Simulation summary

HfMnAu6 (No. 12) | hybrid DFT (HSE06) | D(E) averaged from about 0.2 eV below to about 0.2 eV above EF 0.267 states/eV per atom | spin polarisation near the Fermi level 3.31 % | highest spin magnetic moment among all atomic sites 4.617 μB
B11 TiAg (No. 129), +1.6% uniaxial deformation along [110] | hybrid DFT (HSE06) | D(E) averaged from about 0.2 eV below to about 0.2 eV above EF 0.277 states/eV per atom | strain energy Es 0.997 meV per atom | uniaxial stress σ (positive in tension) 1.327 GPa
CaNi2AlAs (No. 119) | hybrid DFT (HSE06) | D(E) averaged from about 0.2 eV below to about 0.2 eV above EF 0.331 states/eV per atom
Ta4VMn5 (P4/mmm) | DFT (LDA) | D(E) averaged from about 0.2 eV below to about 0.2 eV above EF 0.326 states/eV per atom
CoBi2O6 (No. 162) | LAK | D(E) averaged from about 0.2 eV below to about 0.2 eV above EF 0.279 states/eV per atom | spin polarisation near the Fermi level -94.06 % | highest spin magnetic moment among all atomic sites 2.764 μB
AlScPt2Ga2 (No. 164) | DFT (r2SCAN) | D(E) averaged from about 0.2 eV below to about 0.2 eV above EF 0.381 states/eV per atom
HfIrGa5 (No. 123) | hybrid DFT (HSE06) | D(E) averaged from about 0.2 eV below to about 0.2 eV above EF 0.311 states/eV per atom
B20 PtAl (P213), -0.8% uniaxial strain along [001] | hybrid DFT (HSE06) | D(E) averaged from about 0.2 eV below to about 0.2 eV above EF 0.152 states/eV per atom | strain energy Es 0.617 meV per atom | uniaxial stress σ (positive in tension) -1.831 GPa
RhPt5Ru4 (No. 123) | HISS (remark: doubtful) | D(E) averaged from about 0.2 eV below to about 0.2 eV above EF 0.978 states/eV per atom
Sr2In6Si (No. 164) | hybrid DFT (HSE06) | D(E) averaged from about 0.2 eV below to about 0.2 eV above EF 0.396 states/eV per atom | polycrystalline shear modulus in the Voigt-Reuss-Hill approximation 19.57 GPa | isotropic Young's modulus in the Voigt–Reuss–Hill (VRH) scheme 50.56 GPa | elastic modulus C11 66.20 GPa | elastic modulus C12 26.90 GPa | elastic modulus C13 27.93 GPa
ScP (No. 187), +3% uniaxial deformation along [11-20] | HSE12 | D(E) averaged from about 0.2 eV below to about 0.2 eV above EF 0.050 states/eV per atom
Rh5Cu2 (No. 71), -1.2% uniaxial deformation along [001] | DFT (r2SCAN) (remark: doubtful: the average over energy may be far from the value at the Fermi level itself, and can even change the other way) | D(E) averaged from about 0.2 eV below to about 0.2 eV above EF 1.258 states/eV per atom
NbCdI4 (No. 12) | rev-vdW-DF2 | D(E) averaged from about 0.2 eV below to about 0.2 eV above EF 0.711 states/eV per atom
Y2Co2In (No. 71) | BEEF-vdW | D(E) averaged from about 0.2 eV below to about 0.2 eV above EF 0.781 states/eV per atom | spin polarisation near the Fermi level -0.44 % | highest spin magnetic moment among all atomic sites 0.564 μB
LaNi2Ge (No. 63) | DFT (PBEsol) | D(E) averaged from about 0.2 eV below to about 0.2 eV above EF 0.760 states/eV per atom
YSn2 (Cmcm), +2.4% biaxial strain in the (001) plane | MVS | D(E) averaged from about 0.2 eV below to about 0.2 eV above EF 0.414 states/eV per atom